DFT results

Compound	Symmetry	System	Theory	Remark	Result
CsAg3S2 (cesium silver sulfide)	C2/m, #12	(100) surface, t_film = 21.9 Å	DFT-r2SCAN	-	average nearest-neighbor distance ⟨d_NN⟩ 2.661 Å; distance between the top and bottom atomic planes of the slab 22.35 Å; shortest nearest-neighbor distance 2.312 Å
SnPtSe4 (tin platinum selenide)	Imma, #74	(110) surface, t_film = 5.4 Å	DFT-PBE	-	average nearest-neighbor distance ⟨d_NN⟩ 2.503 Å; distance between the top and bottom atomic planes of the slab 3.183 Å; shortest nearest-neighbor distance 2.455 Å
MnAu2	I4/mmm	(001) surface, 12.9 Å film	DFT-PBEsol	-	average nearest-neighbor distance ⟨d_NN⟩ 2.736 Å; distance between the top and bottom atomic planes of the slab 11.42 Å; shortest nearest-neighbor distance 2.726 Å
fcc gold(111) slab	-	t_film = 14.1 Å	DFT-PBEsol	-	average nearest-neighbor distance ⟨d_NN⟩ 2.882 Å; distance between the top and bottom atomic planes of the slab 11.82 Å; shortest nearest-neighbor distance 2.880 Å
intermetallic WPtPd(100) slab	Imm2, #44	t_film = 4.1 Å	DFT-PBEsol	-	average nearest-neighbor distance ⟨d_NN⟩ 2.600 Å; distance between the top and bottom atomic planes of the slab 2.710 Å; shortest nearest-neighbor distance 2.306 Å
NaCl-type aluminium arsenide(001) slab	-	t_film = 15.8 Å	DFT-PBEsol	-	average nearest-neighbor distance ⟨d_NN⟩ 2.576 Å; distance between the top and bottom atomic planes of the slab 13.45 Å; shortest nearest-neighbor distance 2.559 Å
InGaPSb(11-20) slab	R3m, #160	t_film = 8.6 Å	DFT-PBE	-	average nearest-neighbor distance ⟨d_NN⟩ 2.533 Å; distance between the top and bottom atomic planes of the slab 7.738 Å; shortest nearest-neighbor distance 2.398 Å
Ge3SSeTe(010) slab	Cm, #8	t_film = 4.0 Å	DFT-PBEsol	-	average nearest-neighbor distance ⟨d_NN⟩ 2.531 Å; distance between the top and bottom atomic planes of the slab 2.304 Å; shortest nearest-neighbor distance 2.425 Å
B2 NiMn(110) slab	Pm-3m, #221	t_film = 4.1 Å	DFT-PBEsol	-	average nearest-neighbor distance ⟨d_NN⟩ 2.408 Å; distance between the top and bottom atomic planes of the slab 2.169 Å; shortest nearest-neighbor distance 2.408 Å
intermetallic TaNbGa6(010) slab	C2/m, #12	t_film = 5.7 Å	DFT-PBE	-	average nearest-neighbor distance ⟨d_NN⟩ 2.675 Å; distance between the top and bottom atomic planes of the slab 3.968 Å; shortest nearest-neighbor distance 2.586 Å
HfMoN2 (hafnium molybdenum nitride)	P-6m2, #187	(11-20) surface, t_film = 3.6 Å	DFT-PBE	-	average nearest-neighbor distance ⟨d_NN⟩ 2.044 Å; distance between the top and bottom atomic planes of the slab 2.420 Å; shortest nearest-neighbor distance 2.020 Å
CoNiGe2	Pmc21	(010) surface, 17.8 Å film	DFT-PBE	-	average nearest-neighbor distance ⟨d_NN⟩ 2.335 Å; distance between the top and bottom atomic planes of the slab 16.43 Å; shortest nearest-neighbor distance 2.295 Å
intermetallic CoAg(11-20) slab	P-6m2, #187	t_film = 5.4 Å	DFT-PBE	-	average nearest-neighbor distance ⟨d_NN⟩ 2.459 Å; distance between the top and bottom atomic planes of the slab 4.383 Å; shortest nearest-neighbor distance 2.241 Å
VSn4S10	C2/m	sheet, 2 layers	PBE+D3(BJ)	doubtful: the cells may differ in a second way, such as a distortion that only some of them made, so their differences needn't come from the stated change	average nearest-neighbor distance ⟨d_NN⟩ 2.501 Å; out-of-plane distance between the outermost atoms 8.906 Å; average spacing between neighboring layers 5.701 Å
Li3PS4 (lithium tetrathiophosphate)	I-42m, #121	(100) surface, t_film = 5.6 Å	DFT-PBE	-	average nearest-neighbor distance ⟨d_NN⟩ 2.158 Å; distance between the top and bottom atomic planes of the slab 5.038 Å; shortest nearest-neighbor distance 2.011 Å
VTaC2 (vanadium tantalum carbide)	R-3m, #166	(10-10) surface, t_film = 4.4 Å	DFT-PBE	-	average nearest-neighbor distance ⟨d_NN⟩ 1.982 Å; distance between the top and bottom atomic planes of the slab 3.442 Å; shortest nearest-neighbor distance 1.874 Å